First-principles data

Task: estimate the DFT (r2SCAN) result for an O vacancy with added N near the interface of Al$_{2}$O$_{3}$ on GaAs(001) terminated by As (interface 1 (upper GaAs(001), As-terminated, against Al$_{2}$O$_{3}$) + 1.8 Å into a-Al$_{2}$O$_{3}$) (remark: one site in one model; shallow levels aren't counted).
Answer: stable charge across the gap of GaAs -1 e